With r²SCAN+rVV10, we obtain for Ir(111) surface alloy with 25 at.% Si in the outermost layer (remark: the added element's arrangement is assumed) a d-band center position of Ir in the first atomic layer, with E_F as zero of -2.07 eV.